Calculated properties

## amorphous InGaZnO_x (In/Ga/Zn molar ratio 1/3/2), O atom (bonded to 2 Ga and 1 Zn; 3.76 Å from the defect) at an O vacancy (charge +2; the missing O was bonded to 1 In, 2 Ga and 1 Zn; nearest metals In at 2.1 Å, Zn at 2.3 Å, Ga at 2.4 Å, Ga at 2.4 Å and In at 2.8 Å)
r²SCAN results
remark: such values missed their lab check; a learned potential made the glass
quadrupole coupling C_Q of ¹⁷O: -4.73 MHz
field-gradient asymmetry η: 0.61

## α-Al₂O₃ [No. 167], defect pair of Hf at the Al position and a native O interstitial, charge +2, spin 1/2, about C1 symmetry, nucleus: O with 3 Al at 1.86 to 2.01 Å and 1 Hf at 1.99 Å, 2.37 Å from the atom with the most spin
r²SCAN on HSE06 geometries results
remark: in a test radical the isotropic part was over 25% off the all-electron value
isotropic ¹⁷O hyperfine coupling a: -4.41 MHz
axial ¹⁷O hyperfine coupling b (A∥ = a + 2b): -6.01 MHz